Simulation summary

formula; space group; case; method; result
Sr5As2P6; C2/m; (10-1) surface plane; the study of adsorption in HSE06+D4 (starting from r2SCAN+rVV10's structures); E_ads(O) from HSE06+D4 -0.32 eV
Hf5ZrN4; C2/m; (11-2) surface plane; the study of adsorption in HSE06+D4 (starting from r2SCAN's structures); E_ads(O) from HSE06+D4 -2.85 eV
Nb4MoC4; I4/m; (001) surface plane; the study of adsorption in HSE06+D4 (starting from r2SCAN's structures); "E_ads(O) from HSE06+D4 -1.02 eV; adsorption energy E_ads of OH calculated using HSE06 with the D4 dispersion correction -1.11 eV; HSE06+D4 adsorption energy difference ΔE_O* − ΔE_OH* 0.09 eV"
Zr3Ge; P42/n; (110) surface, slab: large; the study of adsorption in HSE06+D4 (starting from r2SCAN's structures); E_ads(O) from HSE06+D4 -2.817 eV
LaNi2Cu3; P6/mmm; (10-10) surface plane; the study of adsorption in HSE06+D4 (starting from r2SCAN's structures); "E_ads(O) from HSE06+D4 -1.95 eV; E_ads(N) from HSE06+D4 -0.91 eV; HSE06-D4 adsorption energy of N relative to that of O 1.04 eV"
V4W3; I4/mmm; (001) surface plane; the study of adsorption in HSE06+D4 (starting from r2SCAN's structures); E_ads(O) from HSE06+D4 -2.78 eV
ZnAlAsSe; R3m; (11-20) surface; the study of adsorption in HSE06+D4 (starting from r2SCAN's structures); "E_ads(O) from HSE06+D4 0.21 eV; E_ads(S) from HSE06+D4 -0.19 eV; HSE06-D4 adsorption energy of O relative to that of S 0.406 eV"
Zr2B; P-6m2; (0001) surface plane; the study of adsorption in HSE06+D4 (starting from r2SCAN's structures); E_ads(O) from HSE06+D4 -3.60 eV
Hf4TiC5; I4/m; (001) surface plane; the study of adsorption in HSE06+D4 (starting from r2SCAN's structures); E_ads(O) from HSE06+D4 -0.04 eV
Sc2GeP; Cmcm; (010) surface; the study of adsorption in HSE06+D4 (starting from r2SCAN's structures); "E_ads(O) from HSE06+D4 -1.48 eV; E_ads(S) from HSE06+D4 -2.08 eV; HSE06-D4 adsorption energy of O relative to that of S 0.60 eV"
ZnBeSe2; P-4m2; (112) surface; the study of adsorption in HSE06+D4 (starting from r2SCAN+rVV10's structures); "E_ads(O) from HSE06+D4 1.37 eV; E_ads(S) from HSE06+D4 0.59 eV; HSE06-D4 adsorption energy of O relative to that of S 0.78 eV"
TiNb3Al2C2; P3m1; (10-10) surface plane; the study of adsorption in HSE06+D4 (starting from r2SCAN's structures); E_ads(O) from HSE06+D4 -2.525 eV
Sc2GeO5; C2/c; (20-1) surface, slab: large; the study of adsorption in HSE06+D4 (starting from r2SCAN's structures); E_ads(O) from HSE06+D4 3.17 eV
Zr4AlN2; P6_3/mmc; (0001) surface plane; the study of adsorption in HSE06+D4 (starting from r2SCAN's structures); E_ads(O) from HSE06+D4 -3.43 eV
ZnHfN2; P3m1; (11-20) surface plane; the study of adsorption in HSE06+D4 (starting from r2SCAN+rVV10's structures); "E_ads(O) from HSE06+D4 1.37 eV; E_ads(S) from HSE06+D4 -0.66 eV; HSE06-D4 adsorption energy of O relative to that of S 2.034 eV"
chalcopyrite CdGeP2; -; (110) surface plane; the study of adsorption in HSE06+D4 (starting from r2SCAN's structures); "E_ads(O) from HSE06+D4 0.51 eV; E_ads(S) from HSE06+D4 -0.29 eV; HSE06-D4 adsorption energy of O relative to that of S 0.802 eV"
rocksalt HfN; Fm-3m; (100) surface plane; the study of adsorption in HSE06+D4 (starting from r2SCAN's structures); E_ads(O) from HSE06+D4 -1.34 eV